First-principles data

compound	symmetry	theory	ΔHf [eV/atom]
Li2Pd3B	P4332	HSE06+D3	-0.53